{"compound": "reaction Ni(EtCp)2* → Ni(cyclo[C(CHCH3)CHCHCHCH])(EtCp)* + H* on Al-terminated NiAl(100)", "method": "optB88-vdW//rev-vdW-DF2", "remark": "this method puts whole depositions too far uphill; a bond is so stretched that an adsorbate may be little more than its pieces", "reaction energy with each species adsorbed separately [eV]": -3.19}
{"compound": "reaction Si2H6* → 2 SiH3* on Si-terminated NiSi2(111) precovered with 15.6 Ni per nm²", "system": "1.15 nm² cell", "method": "optB88-vdW//rev-vdW-DF2", "remark": "not checked against measurements; the surface itself rearranges; an adsorbate has partly split", "reaction energy with each species adsorbed separately [eV]": -0.88}
{"compound": "the reaction Mo(HBr)(NH2)Br* → Mo(NH2)Br* + HBr* on Mo/N-terminated β-Mo2N(001)", "method": "r²SCAN+rVV10//rev-vdW-DF2", "remark": "this method puts whole depositions too far uphill; the program warned about an electronic state", "reaction energy with each species adsorbed separately [eV]": -0.03}
{"compound": "the reaction CH3OH* → CH2OH* + H* on Rh(111) precovered with 1.3 hfac per nm²", "system": "1.57 nm² cell, hfac: hexafluoroacetylacetonate", "method": "rev-vdW-DF2", "remark": "not checked against measurements", "reaction energy with each species adsorbed separately [eV]": 0.04}
{"compound": "MoH2_ads + H_ads → MoH_ads + H2_ads on mixed Mo/Si-terminated tetragonal MoSi2(110)", "method": "RPBE//rev-vdW-DF2", "remark": "this method puts whole depositions too far uphill", "reaction energy with each species adsorbed separately [eV]": 0.60}
{"compound": "loss of one I atom from adsorbed SiClI to the surface, forming SiCl* and I*, on Si-terminated Mo5Si3(110)", "method": "optB88-vdW//rev-vdW-DF2", "remark": "not checked against measurements", "reaction energy with each species adsorbed separately [eV]": -0.58}
{"compound": "bare θ-TaN(0001), ending in Ta", "system": "etch step ClF3(g) → Cl (on 3 Ta) + 3 F (each on 3 Ta) (ClF3 breaking its Cl-F bond), 0.89 nm² cell", "method": "r²SCAN+rVV10", "remark": "not checked against measurements; its electronic state is in doubt; the surface is metastable, as it has a lower form", "ΔE_rxn (separated reactants → product) [eV]": -17.33}
{"compound": "reaction Zr(CH3CH(CH2)CH3)Cl3* + H* → ZrCl3* + CH3CH(CH3)CH3* on Al-terminated D023-ZrAl3(110)", "method": "rev-vdW-DF2", "remark": "this method puts whole depositions too far uphill", "reaction energy with each species adsorbed separately [eV]": 0.19}